Calculated properties

Within DFT-HSE06, oxygen on the nitrogen site near the interface of Si3N4 on polar-face Al0.25Ga0.75N (4.1 Å into the Al0.25Ga0.75N from interface 1, the metal face, (0001), of Al0.25Ga0.75N against Si3N4) (remark: one site in one model; one charge is only metastable; this method missed its lab check) is found to have a transition level above valence band of Al0.25Ga0.75N (+1/0) of 3.87 eV, a transition level above valence band of Al0.25Ga0.75N (+1/-1) of 3.83 eV and a transition level above valence band of Al0.25Ga0.75N (0/-1) of 3.78 eV.

Within DFT-r2SCAN, an O vacancy near the SiO2/Al0.25Ga0.75N interface, polar faces of Al0.25Ga0.75N (1.4 Å into the amorphous SiO2 from interface 1, the metal face, (0001), of Al0.25Ga0.75N against SiO2, at a site bonded to 1 Ga + 2 Si) (remark: one site in one model; one charge is only metastable; includes a wider rearrangement of the stack; not converged with the cell's size; the same calculation in HSE06 missed its lab check) is found to have a transition level above valence band of Al0.25Ga0.75N (0/-1) of 3.06 eV.